When an O atom (bonded to 3 In at 2.07 Å) in amorphous In-Ga-O with In:Ga = 2:1 (melt-quench model no. 6, without defects) is calculated with DFT-r2SCAN (remark: such values missed their lab check; a learned potential made the glass), the quadrupole coupling C_Q of ¹⁷O is 5.84 MHz and the field-gradient asymmetry η is 0.34.
We ran DD-r2SCAN on an O_i center in tetragonal rutile tin dioxide (M_tot = 1 μ_B at q = +1, M_tot = 0 μ_B at q = 0) (remark: such values missed their lab check) and found that its vertical emission energy if radiative (electron capture at charge +1) is 0.74 eV and its vertical photoionization energy (hole release from charge +1) is 3.25 eV.
When a Li_Ga center in monoclinic gallium oxide (charge -1, spin 1/2, on the Ga site with 4 O at a mean 1.84 Å, about Cs symmetry, nucleus: Ga with 6 O at 1.93 to 2.12 Å, 4.7 Å from the atom with the most spin, mean of 2 alike) is calculated with r2SCAN on HSE06 geometries, the quadrupole coupling eQVzz/h of ⁶⁹Ga is 12.3 MHz and the net spin on the atom (in its Voronoi cell) is 0.000 electrons.
We ran DFT-HSE06 on an Er_Al center in cubic ordered In0.25Al0.75P (P-43m, cubic) (ordered alloy, chemical potentials referenced to the elemental phases) (remark: the guest's 4f shell is frozen; not checked against measurements) and found that its formation energy with Fermi level in mid gap is -0.28 eV, its most stable charge with Fermi level in mid gap is 0.00 e and its formation energy with Fermi level at valence band top (charge 0) is -0.28 eV.
We ran r2SCAN+rVV10 on the etch step (*N)2SiF2 + SF4(g) → (*N)SiF3 + *N(SF3) (SF4 breaking the Si-N back bond; once the site has reacted with 1 HF; the site also has a dative bond to *NH2) on β-Si3N4(0001) with NH2 and NH coverages of 6.0 and 6.0 nm⁻² (lateral cell size: 1.50 nm²) and found that its change in the cell's outward dipole (after the step, with any gaseous product gone, from the surface before the step) is -0.65 e Å.
When the step CH3CH2I* → CH2CH2I* + H* on hfac-precovered Rh(111) (1.3 hfac/nm²) (1.57 nm² cell, hfac: hexafluoroacetylacetonate) is calculated with rev-vdW-DF2 (remark: this method missed its lab check on clean surfaces' barriers; any barrier to entering the layer is left out; further bonds break past the saddle), the energy of the transition state relative to the gas-phase reactant is -0.83 eV.
When interstitial vanadium (V, which isn't a vacancy) in zinc-blende SiGe (F-43m) (an ordered alloy, charge +1, spin 2, about Td symmetry, nucleus: Si with 4 Ge at 2.40 Å, 6.06 Å from the atom with the most spin, mean of 12 alike) is calculated with DFT-HSE06 (remark: the ground state is unsure; a mean over unlike nuclei or directions; the isotropic part lacks core polarization), the principal ²⁹Si hyperfine value (smallest in size) is -1.62 MHz, the principal ²⁹Si hyperfine value (middle in size) is -1.65 MHz and the principal ²⁹Si hyperfine value (largest in size) is -2.05 MHz.
We ran ωB97M-V/SMD//B3LYP-D4 with no outer waters on the aqueous equilibrium [Y(C6H4O2)(H2O)7]⁺ + C6H4O2²⁻ ⇌ [Y(C6H4O2)2(H2O)4]⁻ + 3 H2O (ligand, in any protonation state: catecholate) (remark: this method missed its lab check; the method's mean absolute error on like measurements is 9.3 log units) and found that its log10 of the binding constant at 25 °C is 22.1 and its standard Gibbs energy of reaction at 25 °C is -126.0 kJ/mol.